Calculated properties

When triclinic MnCrV4O12 in P1 is calculated with r2SCAN+U shifted to the HSE06 gap, the real part of the refractive index at 589 nm with the electric field 35° off the b axis is 2.23, the refractive index at 589 nm for light polarized at 37° to a is 2.34 and the n at 589 nm along the indicatrix axis 19° from the crystallographic c axis is 2.57.
When monoclinic C6H16Cl2N2 in P2_1/c is calculated with r2SCAN+rVV10, the energy above hull (E_hull) is 62 meV atom⁻¹, the cohesive energy is 4.05 eV per atom and the ρ is 1.31 g/cm^3.
When tetragonal Y5RuCu4 in P4/mmm is calculated with r²SCAN, the L* is 74, the redness (a*) is 0.00, the CIELAB yellow-blue coordinate b* is 9 and the CIELAB chroma C* is 9.
We ran r²SCAN on monoclinic MgHf4S8 in C2/m and found that its average volume per atom is 21.4 Å³ per atom.
When cubic GdCu4Au in F-43m is calculated with r²SCAN, the ε1 at 633 nm is 8.5 and the imaginary relative permittivity (2nk) at 633 nm is 16.
When monoclinic Na2Tl3PuO6 in C2/m is calculated with r²SCAN, the m*h (2° off [101]) is 0.79 m_e, the mh* along b is 0.97 m_e and the m*h (2° off [10−1]) is 1.2 m_e.
When tetragonal Hf2NbIn in P4/mmm is calculated with r²SCAN, the mean atoms-in-molecules (AIM) basin volume for Hf is 18.1 Å^3, the mean atoms-in-molecules (AIM) basin volume for Nb is 21.7 Å^3 and the mean atoms-in-molecules (AIM) basin volume for In is 25.8 Å^3.
When LaRuPO in P4/nmm is calculated with r²SCAN, the reflectance at a wavelength of 450 nm is 40 %, the reflectance at a wavelength of 550 nm is 37 %, the reflectance at a wavelength of 633 nm is 48 % and the reflectance at a wavelength of 650 nm is 48 %.